Computed values

| crystal | space group | system | method | remark | surface energy per unit area [J m-2] |
|---|---|---|---|---|---|
| WRh3 | I4/mmm | (100) surface, 3.8 Å film | HSE06 hybrid DFT | doubtful: it includes the strain energy of another functional's geometry | 2.7 |
| Ag5Al3 | R3m | (11-20) surface, 5.8 Å film | DFT (PBEsol) | - | 1.1 |
| Au5Ga2Ge2 | C2/m | (110) face, film thickness 10.5 Å | r²SCAN+SOC | doubtful: it includes the strain energy of another functional's geometry | 0.6 |
| Cd2STe | R3m | (11-20) surface, 8.7 Å film | Stillinger-Weber (force field) | - | 0.7 |
| Cu6Zn | R-3 | (10-11) face, film thickness 12.7 Å | DFT-LDA | doubtful: it includes the strain energy of another functional's geometry | 2.1 |
| NaAuI3 | C2/m | (010) face, film thickness 8.1 Å | r2SCAN meta-GGA | - | 0.1 |
| HfAu5 | C2/m | (100) face, film thickness 17.6 Å | r²SCAN+SOC | doubtful: it includes the strain energy of another functional's geometry | 1.2 |
| TiVMoCo | P4mm | (110) face, film thickness 4.3 Å | HSE06 hybrid DFT | doubtful: it includes the strain energy of another functional's geometry | 2.4 |